| Crystal | Case | Functional | Remark | Segregation energy relative to a substitutional site in bulk W (negative = favorable segregation) [eV] |
|---|---|---|---|---|
| cobalt at the Σ7 (321)[-111] symmetric tilt grain boundary in body-centered cubic tungsten | on a W site at a distance of 0.7 Å from the grain boundary plane, 1 solute atom per 0.94 nm² of boundary | DFT (r2SCAN) | this method missed its lab check | -0.33 |